Crystal, Symmetry, Theory, Remark, Mixing energy relative to Sr₂MnO₃ and Sr₂PdO₃ in the Immm structure [meV atom⁻¹]
monoclinic Sr₄MnPdO₆, "C2/m, No. 12", GAM, doubtful: the cell and its end members may not have kept one structure, -24.34